Simulation summary

formula, case, theory, remark, quadrupole coupling C_Q of ⁷¹Ga [MHz]
amorphous InGaZnO4 (a-InGaZnO4), "Ga atom (bonded to 5 O at 1.83 to 2.09 Å), quenched sample no. 8, free of defects", r2SCAN with semicore states, such values missed their lab check; a learned potential made the glass, -12.0